Crystal  Space group  Method  Result
Pb2V3O9  P1  r2SCAN+U  Pugh ratio (K/G) 1.86; longitudinal sound velocity 4.13 km s⁻¹; transverse speed of sound 2.31 km s⁻¹; Debye-averaged speed of sound 2.57 km s⁻¹; Debye characteristic temperature 321 K; minimum lattice thermal conductivity 0.85 W/mK
La2GaGe  P21/m  r2SCAN  average Bader charge of La 1.26 e; average Bader charge of Ga -1.06 e; average Bader charge of Ge -1.46 e